CdMgS3Zn [Cm, no. 8]; DD-PBE0; calculated maximum gap around the Fermi energy: 3.503 eV; calculated energy separation between the highest filled and lowest empty states: 3.503 eV
CdGe2Na2S6 [Cc, no. 9], In_Cd center, substitution level 1/4; HSE06; calculated maximum gap around the Fermi energy: 3.081 eV; calculated energy separation between the highest filled and lowest empty states: 0.000 eV
RbHg2F5 [Immm], Cu substituting for Hg, 1 in 10; r2SCAN+D3(BJ)-ATM; calculated maximum gap around the Fermi energy: 1.048 eV; calculated energy separation between the highest filled and lowest empty states: 1.048 eV
As2Ge2Te5 [P-3m1, no. 164], Cd_Ge center, 25% Cd-doped; HSE06; calculated maximum gap around the Fermi energy: 0.536 eV; calculated energy separation between the highest filled and lowest empty states: 0.536 eV